Calculated properties

Crystal, System, Method, Remark, Position of the 5th of 5 absorption peaks at the O K edge [eV]
InGaZnO₄ in a low-density amorphous state at 5.53 g/cm³, "O atom (neighbours Ga at 1.84 Å (which has 5 O), In at 2.10 Å (5 O), In at 2.15 Å (6 O)), melt-quench model no. 2, without defects, 1 eV smearing, energy calibration from the experimental ZnO peak position", LAK with a full core hole on r2SCAN geometries, such values missed their lab check; a learned potential made the glass, 547.0